Simulation summary

At the HSE level, Th2CN (space group R-3m) shows a mass per unit volume of 11.20 g/cm^3 and an energy relative to competing phases of -4 meV atom⁻¹.

At the r2SCAN+rVV10 level, GaAlGe2Se2 (space group R3m) shows a mass per unit volume of 4.59 g/cm^3, an energy relative to competing phases of 18 meV atom⁻¹ and a cohesive energy per atom of 3.89 eV per atom.